r²SCAN+rVV10 gives S/Ni(111) with 6.4 S atoms nm⁻² adsorbed on the originally clean surface (0.62 nm^2 surface supercell) (remark: from a provisional projection; its electronic state is in doubt) a mean S-Ni ICOHP (added S bonded to 3 Ni, in an fcc hollow) of -2.82 eV and a mean S-Ni bond order ICOBI (added S bonded to 3 Ni, in an fcc hollow) of 0.47.
r²SCAN+rVV10 predicts that initially bare NiAl(110), after adsorbing 8.7 S per nm² (0.92 nm² cell) (remark: a rebuilt layer, which a real surface needn't reach; from a provisional projection) has a mean S-Ni ICOHP (added S bonded to 2 Al and 2 Ni) of -1.48 eV, a mean S-Ni bond order ICOBI (added S bonded to 2 Al and 2 Ni) of 0.24, a mean S-Al ICOHP (added S bonded to 2 Al and 2 Ni) of -4.49 eV and a mean S-Al bond order ICOBI (added S bonded to 2 Al and 2 Ni) of 0.60.